Computed values

| Compound | Space group | Case | Theory | Remark | Result |
|---|---|---|---|---|---|
| In2GaAl2P5 | Cm | neutral P vacancy (site 1 of 5), 30-atom cell, from the pure elements | PET-OMat-S (machine-learned potential) | - | energy of formation 1.97 eV |
| W₃Ge₂Si₄ | C2/m | - | MACE-MPA-0 (machine-learned potential) | - | GH 173.3 GPa; Young's modulus E in the Hill approximation 425.2 GPa |
| InGa₂N₃ | Cm | - | PET-OMat-S+D3(BJ) (machine-learned potential) | - | atomic volume 12.8 Å^3/atom |
| Ba₂SbVO₆ | P4/mmm | neutral Cuᵢ, 30-site supercell, all Δμ = 0 relative to the elemental phases | vdW-DF-cx | doubtful: it includes the strain energy of another functional's geometry | energy of formation 4.17 eV |